Computed values

Calculations on a bilayer of BiTeI (I-Bi-Te from the bottom) on BiTeI (Te-Bi-I from the bottom) in AbC CbA stacking (bottom-up stacking notation, uppercase anions) with optB86b-vdW (remark: not checked against measurements; sensitive to the choice of valence shells) yield an energy relative to AbC AcB stacking of 82.30 meV per unit cell and an interlayer spacing between the facing atomic planes of 3.978 Å.
Calculations on bilayer GeI2 (antiparallel, midway between AbC AcB and AbC BaC) (bottom-up stacking notation, uppercase anions) with r2SCAN+rVV10 (remark: not checked against measurements) yield an energy relative to AbC AcB stacking of 15.42 meV per unit cell and an interlayer spacing between the facing atomic planes of 3.577 Å.
Calculations on a vertically stacked bilayer of HfSSe over HfSe2 (HfSSe ordered S-Hf-Se from below) at the midway point between AbC AcB and AbC BaC stacking (sites labeled bottom to top, uppercase for anions and lowercase for cations, strained to the same lattice parameter) with HSE06-D3(BJ) on r2SCAN+rVV10 geometries (remark: not checked against measurements; sensitive to the layer spacing, which this method didn't relax) yield an energy relative to AbC AcB stacking of 19.58 meV per unit cell.
Calculations on a HfSe2-supported ZrSSe layer (S-Zr-Se upward) in AbC BaC registry (sites labeled bottom to top, uppercase for anions and lowercase for cations, strained to the same lattice parameter) with rev-vdW-DF2 (remark: not checked against measurements; sensitive to the choice of valence shells) yield an energy relative to AbC AcB stacking of -3.80 meV per unit cell and an interlayer spacing between the facing atomic planes of 3.048 Å.
Calculations on a bilayer of SnSSe (Se-Sn-S from the bottom) on ZrSe2 in AbC CbA stacking (sites lettered from the bottom, anions in capitals, strained to a common lattice) with rev-vdW-DF2 (remark: not checked against measurements; sensitive to the choice of valence shells) yield an energy relative to AbC AcB stacking of 83.08 meV per unit cell and an interlayer spacing between the facing atomic planes of 3.622 Å.
With HSE06-D3(BJ) on r2SCAN+rVV10 geometries, we obtain for an antiparallel CdCl2/ZrSe2 heterobilayer with AbC BaC stacking (CdCl2 on top) (sites labeled bottom to top, uppercase for anions and lowercase for cations, strained to the same lattice parameter) (remark: not checked against measurements; sensitive to the layer spacing, which this method didn't relax) an energy relative to AbC AcB stacking of 10.80 meV per unit cell.
With r2SCAN+rVV10, we obtain for a SnSSe-on-HfSe2 heterobilayer at a fractional upper-layer shift of 7/12 of the long unit-cell diagonal from the AbC CbA registry, SnSSe ordered S-Sn-Se bottom to top (in-plane positions lettered from the bottom up, anions as capitals, layers strained to match, AbC AcB corresponds to 1/3) (remark: not checked against measurements) an energy relative to AbC AcB stacking of 14.89 meV per unit cell, an interlayer spacing between the facing atomic planes of 3.188 Å and an electrostatic potential step (vacuum above minus below) of 232.9 mV.
Calculations on a bilayer of HfSSe (Se-Hf-S from the bottom) on ZrS2 with its upper layer shifted 7/12 of the cell's long diagonal from AbC CbA stacking (sites lettered from the bottom, anions in capitals, strained to a common lattice, AbC AcB is at 1/3) with r2SCAN+rVV10 (remark: not checked against measurements) yield an energy relative to AbC AcB stacking of 10.28 meV per unit cell, an interlayer spacing between the facing atomic planes of 3.189 Å and an electrostatic potential step (vacuum above minus below) of 35.6 mV.
With optB86b-vdW, we obtain for a bilayer of HfSSe (S-Hf-Se from the bottom) on SnS2 in AbC BaC stacking (sites lettered from the bottom, anions in capitals, strained to a common lattice) (remark: not checked against measurements; sensitive to the choice of valence shells) an energy relative to AbC AcB stacking of -12.42 meV per unit cell and an interlayer spacing between the facing atomic planes of 2.967 Å.
With optB86b-vdW, we obtain for a PtSSe/PtS2 van der Waals bilayer in AbC CbA stacking, upper PtSSe layer with S facing PtS2, Se facing vacuum and Pt in between (sites labeled bottom to top, uppercase for anions and lowercase for cations, strained to the same lattice parameter) (remark: not checked against measurements; sensitive to the choice of valence shells) an energy relative to AbC AcB stacking of 118.26 meV per unit cell and an interlayer spacing between the facing atomic planes of 3.634 Å.